Q: What does HSEsol give for Cr6AlP (Pm-3)?
A: The lowest optical phonon at the zone centre (negative if imaginary) is 199.0 cm⁻¹.

Task: estimate the GGA-PBEsol result for Ir2PtNi (P4/mmm).
Answer: lowest optical phonon at the zone centre (negative if imaginary) 91.81 cm⁻¹

Q: What does PET-MAD-S 1.6 (machine-learned potential) give for SrCdW2O8 (I-4)?
A: The lowest optical phonon at the zone centre (negative if imaginary) is 76.06 cm⁻¹.

Q: What does GGA-PBEsol give for Ti2RuGe2 (P4/mbm)?
A: The lowest optical phonon at the zone centre (negative if imaginary) is -50.24 cm⁻¹.

Task: estimate the SevenNet-0 (machine-learned potential) result for Mg5PrY2 (I4/mmm).
Answer: lowest optical phonon at the zone centre (negative if imaginary) 67.33 cm⁻¹

Task: estimate the DFT-LDA result for a sheet of As5P (+3% biaxial strain in its plane).
Answer: lowest optical phonon at the zone centre (negative if imaginary) 28.31 cm⁻¹

Task: estimate the CHGNet 0.3.0 (machine-learned potential) result for 2H-zinc sulfide (+1.5% biaxial strain in the (11-20) plane).
Answer: lowest optical phonon at the zone centre (negative if imaginary) 84.82 cm⁻¹

Q: What does GGA-PBEsol give for LaCuGe (P-6m2)?
A: The lowest optical phonon at the zone centre (negative if imaginary) is 101.8 cm⁻¹.

Q: What does r2SCAN+D3(BJ) give for carbon dioxide (R-3c) (at 3 GPa)?
A: The lowest optical phonon at the zone centre (negative if imaginary) is 50.91 cm⁻¹.

Q: What does MACE-MPA-0 (machine-learned potential) give for SrTaAsO6 (P312)?
A: The lowest optical phonon at the zone centre (negative if imaginary) is 88.36 cm⁻¹.

Q: What does SevenNet-0 (machine-learned potential) give for Fe2Co7Ni3 (Cm)?
A: The lowest optical phonon at the zone centre (negative if imaginary) is 91.79 cm⁻¹.

Task: estimate the MACE-MPA-0 (machine-learned potential) result for ScMnAu2 (P4/mmm) (remark: not the ground state).
Answer: lowest optical phonon at the zone centre (negative if imaginary) 38.70 cm⁻¹